First-principles data

α-CoSn3, dilute Rh solute by r²SCAN (remark: it replaces Co) => E_sol at the solubility limit -0.18 eV, relaxation volume ΔV_rel 2.3 Å³ per solute atom